{"formula": "non-crystalline SiBCN with 8 atom % H (represented by Si28B24N54C8H10)", "case": "reaction Si-C + H2O → Si-OH + H-C of one molecule with one Si-C bond, at the bond with the lowest TS energy found", "xc": "PBE0-D3(BJ) on r2SCAN+rVV10 geometries", "remark": "barely checked against measurements; the glass is a bond-switching model; this glass's gap and easiest reactions may be those of defects; probably about 0.2 eV too low, to judge by coupled cluster on molecules; the molecule may have easier ways to react; a higher saddle may lie on the way", "E_TS − E(lowest state of the molecule beside the bond) [eV]": 0.26}
{"formula": "S-covered NiAl(110) at a coverage of 17.3 S atoms/nm², starting from the clean surface", "case": "reaction 1/2 S2(g) → S(surface), 0.92 nm² supercell", "xc": "r2SCAN+rVV10", "remark": "this method missed its lab check; a rebuilt layer, which a real surface needn't reach; r2SCAN+rVV10's magnetism here may be an artefact", "coverage-averaged reaction energy, 0 → this coverage [eV]": -1.98, "mean energy change of the reaction on going from 13.0 nm⁻² to this coverage [eV]": -1.97}
{"formula": "gas-phase dissociative ionization e⁻ + ZnEtI → ZnEt⁺ + I + 2 e⁻", "xc": "B2GP-PLYP-D3(BJ)//ωB97X-D3(BJ)", "remark": "not checked against measurements", "E_th (thermochemical, 0 K) [eV]": 10.34}
{"formula": "N on S's site beside N on S's site in the same plane in free-standing monolayer 2H-WS2", "xc": "HSE06", "highest accessible stable charge state q [e]": 0.00, "minimum stable charge state [e]": -2}
{"formula": "alpha-quartz SiO2", "sg": "P3221", "case": "C on Si's site next to Sn on Si's site, charge +1, spin 1/2, about C1 symmetry, nucleus: Si with 4 O at 1.61 to 1.62 Å, 4.22 Å from the atom with the most spin", "xc": "DD-PBE0 on HSE06 geometries", "remark": "the isotropic part lacks core polarization", "²⁹Si isotropic hyperfine coupling constant [MHz]": 1.08, "anisotropic part b of the silicon-29 hyperfine interaction (where A∥ = a + 2b) [MHz]": -0.16}
{"formula": "silicon", "case": "N interstitial defect next to a substitutional C impurity (N_{i}–C_{Si}), most stable geometry for each charge state", "xc": "HSE06", "relaxation volume in charge state +1 with the Fermi level at the valence band maximum [Å^3]": -18.6, "charge-state +1 relaxation volume, Fermi level pinned to the conduction band edge [Å^3]": -21.5, "minimum dE_f/dε over defect orientations for biaxial tensile strain in the (001) plane, q = +1, E_F at the VBM [meV/%]": 51, "biaxial strain coefficient of the defect formation energy ((001) plane, tensile positive), highest value over all orientations, charge state +1, Fermi energy at the valence-band edge [meV/%]": 329, "dE_f/dε for uniaxial stress ∥ [110] (ε > 0 in tension, q = +1, E_F = E_VBM, min. over orientations) [meV/%]": 11, "max. dE_f/dε over orientations (uniaxial stress ∥ [110], tensile ε > 0, q = +1, E_F = E_VBM) [meV/%]": 223}
{"formula": "cubic diamond (carbon)", "case": "substitutional Cl impurity (Cl_{C}), +1 charge state, 1 × 10²⁰ defects per cm³, excluding phonon scattering by free carriers", "xc": "HSE06 (partly with r2SCAN force constants) + T-matrix and Boltzmann transport", "remark": "the same calculation in r2SCAN missed its lab check on dopants that give free carriers; from a small supercell, whose images affect the defect strongly", "average defect scattering rate of 4 THz phonons from mass contrast alone [ns⁻¹]": 0.17, "average defect scattering rate of 6 THz phonons from mass contrast alone [ns⁻¹]": 1.1, "average defect scattering rate of 8 THz phonons from mass contrast alone [ns⁻¹]": 4.6, "average defect scattering rate of 12 THz phonons from mass contrast alone [ns⁻¹]": 73, "average defect scattering rate of 16 THz phonons from mass contrast alone [ns⁻¹]": 140, "average defect scattering rate of 24 THz phonons from mass contrast alone [ns⁻¹]": 67}
{"formula": "zinc oxide", "case": "O-site H (H_{O}), +1 charge state, 1 × 10²⁰ defects per cm³, excluding scattering by free carriers, isotropic average", "xc": "HSE06 (partly with r2SCAN force constants) + T-matrix and Boltzmann transport", "remark": "the same calculation in r2SCAN missed its lab check on dopants that give free carriers; the defect's scattering is probably a little low; rough, as an atom is too loosely held to be harmonic", "κ_L (300 K, defect IFC perturbation only) [W/m·K]": 28.8}
{"formula": "O-terminated TiN(111) with 1 ML O on the sites of the next N layer and H on 1/3 of the O atoms", "case": "reaction OH* + BuSH → SBu* + H2O (BuSH = butanethiol), lateral cell area 0.93 nm², under 10 Pa of gas", "xc": "transition-state theory on r2SCAN+rVV10", "remark": "this method missed its lab check on sticking probabilities", "log10 of the net turnover frequency in s⁻¹ at 150 °C, neglecting competing reactions": -27.7, "log10 of the net turnover frequency in s⁻¹ at 250 °C, neglecting competing reactions": -22.7, "log10 of the net turnover frequency in s⁻¹ at 350 °C, neglecting competing reactions": -19.2, "log10 of the net turnover frequency in s⁻¹ at 450 °C, neglecting competing reactions": -16.7}
{"formula": "gaseous Fe(triaz)2", "case": "triaz: 1,3-diisopropyltriazenido", "xc": "ωB97M(2)//PBE0-D3(BJ)", "triplet energy relative to the quintet [kJ/mol]": 6.8}
{"formula": "amorphous Al2O3 with 7.2 OH per nm²", "case": "Si atom (bonded to 3 H and N) of intact adsorbed SiH3(NEt2), coverage 0.90 per nm²", "xc": "r2SCAN on r2SCAN+rVV10 geometries", "remark": "one small patch, and a learned potential made the glass; the surface is metastable, as it has a lower form", "Si Bader charge (ground state) [e]": 2.73, "Bader charge on Si in the core-hole state, including the charge of the hole [e]": 2.00, "core-hole-induced increase in the adsorbate's Bader electron count (overestimates CT)": 0.13}
{"formula": "gas-phase dissociative ionization e⁻ + MgH(NMe2) → Mg(NMe2)⁺ + H + 2 e⁻", "xc": "B2GP-PLYP-D3(BJ)//ωB97X-D3(BJ)", "remark": "not checked against measurements; a ground state's spin is unsure", "E_th (thermochemical, 0 K) [eV]": 9.71}
{"formula": "the gas-phase dissociation TaHCl → TaCl + H", "xc": "B2GP-PLYP-D3(BJ)//ωB97X-D3(BJ)", "remark": "not checked against measurements; includes a large, rough spin-orbit shift; a ground state's spin is unsure; spin-contaminated", "bond dissociation energy (BDE) at 0 K [eV]": 2.83}
{"formula": "N2(a) → 2 N(a) over Ru(0001)", "xc": "optB88-vdW//rev-vdW-DF2", "remark": "the same calculation in rev-vdW-DF2 missed its lab check", "reaction barrier measured from the adsorbed reactant [eV]": 1.55, "apparent activation energy relative to the gas-phase reactant [eV]": 0.82}
{"formula": "amorphous Si3N4 (NH2: 4.3 nm⁻², NH: 4.3 nm⁻²)", "case": "Br atom (in Br3Hf; bonded to Hf) of reacted HfBr4 (split into Br3Hf (on N) and Br (on Si)), areal coverage of 0.86 per square nanometer", "xc": "r2SCAN on r2SCAN+rVV10 geometries", "remark": "one small patch, and a learned potential made the glass; the surface is metastable, as it has a lower form; other products may be lower", "Br Bader charge (ground state) [e]": -0.61, "Bader charge on Br in the core-hole state, including the charge of the hole [e]": 0.10, "core-hole-induced increase in the adsorbate's Bader electron count (overestimates CT)": 0.21}
{"formula": "[Ge(HO2)2(OH)2(H2O)](aq)", "case": "trigonal bipyramidal, singlet, ligand bound by 2 O, protonated at O ×2; ligand, in any protonation state: peroxide", "xc": "ωB97M-V/SMD//B3LYP-D4 with no outer waters", "ε_HOMO [eV]": -10.326, "ε_LUMO (orbital may be diffuse) [eV]": 0.588, "continuum solvation free energy ΔG_solv [kJ/mol]": -118.5, "molecular electric dipole moment [D]": 8.75}
{"formula": "aqueous [Hf(C6H5O7)(OH)3]²⁻ ion", "case": "distorted octahedral, singlet, ligand bound by 1 alcohol OH and 2 carboxyl O, protonated at coordinated alcohol O; ligand, in any protonation state: citrate", "xc": "B3LYP-D4/C-PCM with no outer waters", "shortest Hf–O bond distance to the ligand's carboxyl O [Å]": 2.171, "longest Hf–O(carboxyl) bond length [Å]": 2.222, "bond length from Hf to the ligand's alcohol OH [Å]": 2.272, "minimum hafnium–oxygen bond length to an OH ligand [Å]": 2.016, "longest Hf–OH bond [Å]": 2.028}
{"formula": "monoclinic Al7GaN8", "sg": "Cm, #8", "case": "Zn interstitial defect (Zn_{i}), ordered phase of the alloy", "xc": "HSE06", "remark": "a lower state may be missing; the host's gap may be too narrow; this method missed its lab check", "(2+/0) CTL above the VBM [eV]": 3.80, "(2+/0) CTL below the CBM [eV]": 1.43}
{"formula": "P4mm PbTiO3(001) ferroelectric capacitor with SrO-terminated SrRuO3(001) top and bottom electrodes in short circuit", "case": "17 cation planes thick, ending in TiO2, cubic perovskite SrRuO3 strained to fit the film, abrupt single-domain model, with Zr in place of all the outermost cations at its top interface, polarized away from the top interface, planes counted from the interface that the polarization points away from", "xc": "r2SCAN+rVV10", "remark": "not checked against measurements", "cation–anion polar displacement along the film normal in cation plane 1 [Å]": 0.50, "cation–anion polar displacement along the film normal in cation plane 2 [Å]": 0.32, "cation–anion polar displacement along the film normal in cation plane 3 [Å]": 0.22, "cation–anion polar displacement along the film normal in cation plane 4 [Å]": 0.32, "cation–anion polar displacement along the film normal in cation plane 5 [Å]": 0.24, "cation–anion polar displacement along the film normal in cation plane 6 [Å]": 0.31}
{"formula": "gaseous SiCl3I", "xc": "ωB97X-D3(BJ)", "μ_tot [D]": 0.48}
{"formula": "amorphous InGaZnO_x (In/Ga/Zn molar ratio 2/2/1)", "case": "14 Zn atoms, defect-free, melt-quenched sample 1", "xc": "r2SCAN", "remark": "such values missed their lab check; a learned potential made the glass", "overall mean magnitude of the ⁶⁷Zn NMR quadrupolar coupling C_Q [MHz]": 20.9, "average absolute nuclear quadrupole coupling constant (C_Q) of ⁶⁷Zn for the 11 sites with 4-fold oxygen coordination [MHz]": 23.1, "average absolute nuclear quadrupole coupling constant (C_Q) of ⁶⁷Zn for the 3 sites with 5-fold oxygen coordination [MHz]": 12.7}
{"formula": "monoclinic C4RuSc3", "sg": "C2/m, #12", "case": "r2SCAN-optimized geometry with lattice parameters b < c < a", "xc": "PBEsol", "Fermi velocity averaged over the Fermi surface [×10⁵ m/s]": 3.85}
{"formula": "amorphous oxide of In and Ga in the atomic ratio 1:1", "case": "O atom (bonded to 3 In and 1 Ga; to 2 In and 1 Ga without the defect; 3.63 Å from the defect) at interstitial H (charge -1; as a hydroxyl; nearest metals Ga at 2.5 Å, Ga at 2.5 Å, Ga at 2.5 Å, In at 2.5 Å and Ga at 3.1 Å)", "xc": "HSE06 on r2SCAN geometries", "remark": "such values missed their lab check; a learned potential made the glass; metals trap two of the electrons, and in HSE06 such forms are almost never as stable as charge +1; includes a lasting rearrangement of the glass", "oxygen-17 quadrupolar coupling C_Q [MHz]": 4.77}
{"formula": "Si-N bond breaking in silicon nitride (modeled by the cluster Si(NHSiH3)3-NH2) by H2O with assistance from 1,2-ethanediamine in aqueous solution", "case": "extra explicit waters: 3, etchant: 1 M, mechanism: associative, path: alternative to the lowest found", "xc": "LC-ωPBE-D3(BJ)/SMD//B3LYP-D4", "remark": "this method missed its lab check; ωB97M-V's Si-N barriers are far below those from measured etch rates", "activation free energy at 25 °C (largest rise from the reactants or any earlier minimum) [kJ/mol]": 70.2}